{"compound": "MnFe₅Ga₆", "space_group": "Immm, No. 71", "method": "PET-OMat-S (machine-learned potential)", "remark": "not the ground state", "Voigt–Reuss–Hill shear modulus [GPa]": 37.69, "E_Hill [GPa]": 100.0, "polycrystalline Poisson's ratio ν (Hill average)": 0.327, "polycrystalline longitudinal elastic wave velocity v_l [km s⁻¹]": 4.268, "isotropic aggregate V_S [km s⁻¹]": 2.165, "Θ_D (elastic) [K]": 307.7}
{"compound": "ordered Hf₀.₂₅Zr₀.₇₅P", "space_group": "P-6m2, No. 187", "method": "PET-OMAD-S (machine-learned potential)", "Voigt–Reuss–Hill shear modulus [GPa]": 73.51, "E_Hill [GPa]": 187.4, "maximum phonon frequency at Γ (simulation cell) [cm-1]": 387.4, "ΔE relative to the P3m1 configuration [meV atom⁻¹]": -0.171, "polycrystalline Poisson's ratio ν (Hill average)": 0.275, "polycrystalline longitudinal elastic wave velocity v_l [km s⁻¹]": 5.966}
{"compound": "Mo₅W₄Al", "space_group": "P4/mmm, No. 123", "system": "same cell size and shape as Ta₅W₄Al", "method": "EAM (force field)", "Voigt–Reuss–Hill shear modulus [GPa]": 88.05, "E_Hill [GPa]": 223.3, "elastic tensor component C11 [GPa]": 367.4, "elastic tensor component C12 [GPa]": 143.5, "elastic tensor component C13 [GPa]": 106.9, "elastic tensor component C33 [GPa]": 154.2}
{"compound": "YNiIn₅", "space_group": "P4/mmm, No. 123", "method": "PET-OMat-S (machine-learned potential)", "Voigt–Reuss–Hill shear modulus [GPa]": 28.02, "E_Hill [GPa]": 72.84, "elastic tensor component C11 [GPa]": 99.52, "elastic tensor component C12 [GPa]": 31.84, "elastic tensor component C13 [GPa]": 44.09, "elastic tensor component C33 [GPa]": 109.4}
{"compound": "K₂Se₅ (potassium pentaselenide)", "space_group": "C2/m, No. 12", "method": "MACE-MPA-0 (machine-learned potential)", "Voigt–Reuss–Hill shear modulus [GPa]": 6.03, "E_Hill [GPa]": 16.22, "polycrystalline Poisson's ratio ν (Hill average)": 0.344, "polycrystalline longitudinal elastic wave velocity v_l [km s⁻¹]": 2.639, "isotropic aggregate V_S [km s⁻¹]": 1.286, "Θ_D (elastic) [K]": 137.3}
{"compound": "BaMoSe₃", "space_group": "Pm-3m, No. 221", "method": "PET-MAD-S 1.6 (machine-learned potential)", "Voigt–Reuss–Hill shear modulus [GPa]": 26.50, "E_Hill [GPa]": 69.95, "elastic tensor component C11 [GPa]": 91.32, "elastic tensor component C12 [GPa]": 51.54, "elastic tensor component C44 [GPa]": 32.11, "polycrystalline Poisson's ratio ν (Hill average)": 0.320}
{"compound": "Sn6SSe2Te3", "space_group": "C2/m", "method": "PET-MAD-S 1.6 (machine-learned potential)", "Voigt–Reuss–Hill shear modulus [GPa]": 22.86, "E_Hill [GPa]": 58.32, "polycrystalline Poisson's ratio ν (Hill average)": 0.276, "polycrystalline longitudinal elastic wave velocity v_l [km s⁻¹]": 3.493, "isotropic aggregate V_S [km s⁻¹]": 1.944, "Θ_D (elastic) [K]": 208.8}
{"compound": "Nb₁₀PdPt", "space_group": "C2/m, No. 12", "method": "PET-OMAD-S (machine-learned potential)", "Voigt–Reuss–Hill shear modulus [GPa]": 49.76, "E_Hill [GPa]": 136.1, "polycrystalline Poisson's ratio ν (Hill average)": 0.367, "polycrystalline longitudinal elastic wave velocity v_l [km s⁻¹]": 4.870, "isotropic aggregate V_S [km s⁻¹]": 2.230, "Θ_D (elastic) [K]": 290.9}